First-principles data

Q: What does RPBE//r2SCAN+rVV10 give for the reaction Al* + PMe3(g) → Al(PMe3)* at a top Al atom (originally bonded to 6 F) on α-AlF3(01-12) at its sixfold-coordinated site (lateral cell area of 1.92 nm²) (remark: not checked against measurements; a state may be metastable)?
A: The reaction energy of the ligand's uptake is -0.69 eV.